{"formula": "alpha-Al2O3", "case": "gallium-copper pair (Ga_Al–Cu_i), charge 0, spin 1/2, about C3 symmetry, nucleus: Al with 6 O at 1.85 to 2.00 Å, 2.79 Å from the atom with the most spin, mean of 3 alike", "xc": "DD-PBE0 on HSE06 geometries", "remark": "this charge is never the stable one", "quadrupole coupling eQVzz/h of ²⁷Al [MHz]": -3.96, "net spin on the atom (in its Voronoi cell) [electrons]": -0.001}